LDA run on Sc3SiSe2 (C2/c, #15), H_i^× defect, supercell size: 36 atoms finished: density of states within about 0.4 eV of the Fermi energy = 0.346 states/eV per atom
r2SCAN+D3(BJ) run on MoSSe (Pmma, #51), sheet, 1 monolayer finished: valence band maximum below the vacuum level = 5.8 eV
LDA run on Mg2SeTe (R3m), (11-20) surface, 6.6 Å film finished: electron affinity χ = 3.6 eV
HSE06 run on RuRh4Pt7 (P-3m1, #164) finished: density of states within about 0.4 eV of the Fermi energy = 1.109 states/eV per atom, isotropic shear modulus μ (Hill approximation) = 71.89 GPa, aggregate Young's modulus Y (VRH) = 199.1 GPa, single-crystal elastic constant C11 = 389.5 GPa, single-crystal elastic constant C12 = 262.5 GPa, single-crystal elastic constant C13 = 213.5 GPa
r2SCAN run on ordered Zr0.5Ti0.5Pd (P4/mmm, #123), (110) face, 10.8 Å thick finished: density of states within about 0.2 eV of the Fermi energy = 0.953 states/eV per atom
r2SCAN run on Mn2ZnGa (Fm-3m, #225), (110) face, 8.3 Å thick finished: E_vac − EF = 4.3 eV
r2SCAN+rVV10 run on TiSnPtSe6 (P312) finished: average volume per atom = 24 Å³ per atom
PBEsol run on 6H-ZnS (P63mc, #186), v_S^× defect (site 2 of 3), 36-atom simulation cell, Zn-rich chemical potentials finished: formation energy E_f = 2.0 eV
r2SCAN+D3(BJ) run on ordered BiSeCl0.5I0.5 (P3m1, #156), Te_I defect, 1-in-4 replacement finished: unit-cell parameter a = 4.150 Å, c = 12.90 Å, mean distance between the dopant and its 3 nearest neighbours = 3.095 Å, atomic volume change ΔΩ/Ω0 = -0.574 %
mTASK run on ZnCd3Hg2S4Se2 (P1, #1) finished: me* = 0.15 m_e
HSE06 run on Hf2N2O (P21/m), (010) surface, 6.8 Å film finished: nearest-neighbor distance averaged over all atoms = 2.000 Å, z_max − z_min of the slab's atomic positions = 5.850 Å, minimum interatomic distance = 1.928 Å
r2SCAN run on BaMgAg (Pnma, #62) finished: formation energy from the elements = -0.2 eV/atom
PBEsol run on YNiF5 (C2/c, #15), (100) face, 8.1 Å thick (remark: not the ground state) finished: electron affinity χ = 6.0 eV
HISS run on Y2CuO4 (Cmce), (110) surface, 9.8 Å film (remark: doubtful: it includes the strain energy of another functional's geometry) finished: surface energy γ = 1.6 J/m^2
vdW-DF2 run on AgAl7 (R-3m, #166), Ga_Al defect (site 1 of 4), 1-in-28 replacement (remark: doubtful: it includes the strain energy of another functional's geometry) finished: ΔE_sub = 0.5 eV
r2SCAN+SOC run on Ni2Au3CuSn6 (P-3m1, #164), Cu_Au^× defect (next to 1 Cu, 1 Ni and 6 Sn), supercell size: 36 atoms finished: density of states within about 0.4 eV of the Fermi energy = 0.384 states/eV per atom
r2SCAN run on ordered FeGa0.2Al0.8 (P4/mmm, #123) (remark: doubtful: it relaxed to a cell whose proportions differ from the given one's by over 8%; without LO-TO splitting) finished: maximum zone-center phonon frequency (no LO-TO splitting) = 392 cm^-1
HSE06 run on hexagonal La2O3 finished: calculated smallest direct gap = 5.438 eV [lab value: La2O3 (C-form, Ia-3): optical gap = 5.6 eV (film, onset of strong absorption, UV absorption edge)]
PBEsol run on CuPt-ordered Ga2PAs (R3m), (11-20) surface, 3.9 Å film finished: surface energy γ = 0.6 J/m^2
PBEsol run on AgCu2PS4 (Pmn21, #31) finished: calculated widest band gap in the vicinity of the Fermi level = 1.081 eV, calculated HOMO-LUMO energy gap ΔEHL = 1.081 eV
PET-MAD-S 1.6 (machine-learned potential) run on Sr3Ga8 (C2/m, #12), Cd_Ga defect (site 2 of 4), 1-in-24 replacement finished: ΔE_sub = 0.6 eV
PET-OMat-S (machine-learned potential) run on Pt5Zn (P4/mmm, #123) finished: K0 = 218 GPa
r2SCAN run on ordered Cs0.4Li0.6At (C2/m, #12), Pb_Li defect (6-fold site), 1-in-9 replacement finished: ΔE_sub = 2.5 eV
r2SCAN+SOC run on Hf5TiN6 (P-6m2, #187), v_Ti^× defect, supercell size: 48 atoms finished: density of states within about 0.4 eV of the Fermi energy = 0.250 states/eV per atom